DFT results

According to r2SCAN, the Σ11 (113)[1-10] symmetric tilt grain boundary in CsCl-type RhAl has a largest interstitial void radius, measured to the nearest nucleus of 2.13 Å. According to r2SCAN, the asymmetric 38.8° grain boundary (-8 -11 10)/(16 -5 -2) (Σ95) in fcc Cu has a largest interstitial void radius (void center to nearest nucleus) of 1.99 Å. At the r2SCAN level, the Σ49 (9-14)[11-2] symmetric tilt grain boundary in bcc Ta (remark: may depend on the cell's size) shows a largest interstitial void radius, measured to the nearest nucleus of 2.12 Å. At the r2SCAN level, the Σ49 (853)[-111] symmetric tilt grain boundary in fcc Rh shows a largest interstitial void radius, measured to the nearest nucleus of 2.21 Å. At the r2SCAN level, the Σ85 (11 7 0)[001] symmetric tilt grain boundary in bcc W shows a largest interstitial void radius, measured to the nearest nucleus of 2.08 Å. At the r2SCAN level, the asymmetric 75° grain boundary (1 -4 2)/(-1 0 6) in L10 TiAl (remark: without spin, though a magnetic state lies lower) shows a largest interstitial void radius (void center to nearest nucleus) of 2.22 Å. At the r2SCAN level, the Σ27 (115)[1-10] symmetric tilt grain boundary in rock-salt TiC shows a largest interstitial void radius, measured to the nearest nucleus of 2.19 Å. At the r2SCAN level, the Σ85 (920)[001] symmetric tilt grain boundary in fcc Al shows a largest interstitial void radius, measured to the nearest nucleus of 2.32 Å.